Calculated properties

Formula, Space group, System, experiment, Functional, Computed band gap [eV]
Se5Te3W4, No. 156, +3% uniaxial strain along [1-100], -, GAM, 0.21
Hg2S5Zn3, No. 160, -, -, HSEsol, 1.54
Ca4OS3, Pmn21, +2.4% shear strain between [100] and [010], -, PBE0, 4.58
Co2HfSi2, No. 139, +2% biaxial strain in the (110) plane, -, DFT (r2SCAN), 0.00
RbCsMgBrCl3, I4mm, "+3% biaxial strain in the (001) plane, other dimensions held", -, LAK, 5.08
zinc silicon nitride (ZnSiN2), No. 122, +2% biaxial strain in the (110) plane, -, DFT (r2SCAN), 3.52
indium(III) arsenide (InAs), No. 205, -, "InAs (sphalerite, F-43m): band gap 0.36 eV (at Γ)", hybrid DFT (HSE06), 0.00
Br3F4IRb4, No. 38, -, -, hybrid DFT (HSE06), 3.28
Hf2SSe2Te, No. 156, -, -, optB88-vdW, 0.00
Zr2Al, I4/mcm, +4.5% uniaxial strain along [100], "unstrained Zr2Al (phase not stated): band gap 0 eV (metallic, no gap)", M11-L, 0.00
Si7Sn, No. 121, -, -, hybrid DFT (HSE06), 1.02
Mg3Ga2O6, R3m, -1.6% biaxial strain in the (0001) plane, -, DFT (LDA), 2.82